With r²SCAN, we obtain for titanite (CaTiSiO5) in #15 a modulus of elasticity in shear of 76 GPa and a Young's modulus of elasticity of 191 GPa. Calculations on β-LuAlB4 with r²SCAN yield a modulus of elasticity in shear of 161.8 GPa and a Young's modulus of elasticity of 377 GPa. With r²SCAN+rVV10, we obtain for cadmium iodide (CdI2) in #62 a modulus of elasticity in shear of 9.5 GPa and a Young's modulus of elasticity of 25 GPa. In experiments on CdI2 (CdI2 type, P-3m1), the shear modulus is 8.51 GPa (298 K, Hill average of single-crystal elastic constants, Brillouin scattering). With r²SCAN, we obtain for AcBO3 in #11 a modulus of elasticity in shear of 43 GPa and a Young's modulus of elasticity of 113 GPa. With r²SCAN, we obtain for Nd3TaO7 in Cmcm a modulus of elasticity in shear of 82 GPa and a Young's modulus of elasticity of 207 GPa. With r²SCAN+rVV10, we obtain for KSbP2S6 in P21 a modulus of elasticity in shear of 11.9 GPa and a Young's modulus of elasticity of 30.2 GPa. With r²SCAN, we obtain for lithium copper oxide (LiCuO) in #139 a modulus of elasticity in shear of 36 GPa and a Young's modulus of elasticity of 93 GPa. With r²SCAN, we obtain for ScCuSn intermetallic in #216 a modulus of elasticity in shear of 62 GPa and a Young's modulus of elasticity of 152 GPa.